r2SCAN gives PtNi$_2$ (No. 10) an enthalpy of formation of -0.1 eV atom⁻¹. r2SCAN gives Ir6BeZnGa4 (P4mm) a net magnetic moment μ of 0.0 μB/atom. r2SCAN gives Hf5BN3 (Cm) a mass density of 12.95 g/cc, an energy above the convex hull of competing phases of 40 meV atom⁻¹, a cohesive energy per atom of 7.30 eV atom⁻¹ and a total DOS at the Fermi energy of 0.33 per eV per atom. r2SCAN predicts that GaHgSr$_2$ (No. 225) has a bulk modulus B of 34 GPa. RPBE gives V$_2$Ba$_2$O$_5$ (102) (No. 123) an E$_{ads}$(C) from RPBE of 2.40 eV. r2SCAN gives ordered TiGe$_{0.5}$Si$_{1.5}$ (No. 20) a bulk modulus B of 141 GPa. r2SCAN gives Ga$_2$CoMg (210) (No. 62) (spin-restricted) a work function Φ of 4.2 eV. r²SCAN+rVV10 gives MgSi$_{24}$As$_{28}$ (No. 12) a volume of 23 A^3/atom. r2SCAN gives ScCo3Al6Si2 (P6/mmm) a largest atomic magnetic moment of 0.56 μ_B, a μ$_{0M}$ of 0.01 T, a spin polarization ratio at the Fermi energy (absolute value) of 9 % and an energy gain of the FM state over the most stable alternative spin configuration of -8 meV per magnetic atom. r²SCAN+U+rVV10 gives MnHPO$_3$·H$_2$O (No. 9) a volume of 10 A^3/atom. r²SCAN+rVV10 gives the (100) facet of vanadium diselenide (VSe$_2$) (No. 58) a specific surface energy of 0.8 J/m². r2SCAN predicts that Sc$_2$Sr$_3$Si$_3$O$_{12}$ (100) (No. 230) (remark: may be polar) has a specific surface energy of 1.6 J/m². an optimally tuned hybrid (PBE-based, with a spin-orbit correction) gives monoclinic lutetium oxide (No. 12) a computed E$_g$^dir − E$_g$ (optimally tuned hybrid) of 0.00 eV. r²SCAN+rVV10 gives ZrLu$_2$CaTe$_6$ (No. 43) a formation energy of a surface Te vacancy of 2.59 eV. r2SCAN gives Ta$_4$Hf$_2$C$_5$ (No. 166) an enthalpy of formation of -0.8 eV atom⁻¹. HSE06 gives ZrTl$_2$O$_3$ (No. 63) a computed band gap E$_g$ of 2.2 eV. HSE06 predicts that SrMgO2 (Pnma) has a computed E$_g$^dir of 5.25 eV. r2SCAN predicts that Al$_4$Rh$_3$Fe (No. 123) has an enthalpy of formation of -0.9 eV atom⁻¹. r²SCAN+rVV10 predicts that BiIn$_2$ (10$\bar{1}$1) (No. 194) (remark: perhaps lowered by a distortion) has a specific surface energy of 0.5 J/m². DD-r²SCANH with spin-orbit coupling predicts that chalcopyrite CuBSe$_2$ (No. 122) has a computed band gap E$_g$ of 2.4 eV. r²SCAN+U predicts that molybdenum dioxide (MoO$_2$) (No. 141) has a shear modulus of elasticity of 48 GPa and a Young's modulus E of 133 GPa. r2SCAN gives Ag$_{12}$Sc (310) (No. 204) a work function Φ of 4.3 eV. r2SCAN gives KMg$_6$AlGe$_3$O$_{14}$HF (No. 1) a mass density of 3.50 g/cc, an energy above the convex hull of competing phases of 34 meV atom⁻¹ and a cohesive energy per atom of 5.13 eV atom⁻¹. PBEsol gives Ti$_5$Na$_2$O$_{11}$ (No. 12) a computed E$_g$^dir of 2.56 eV.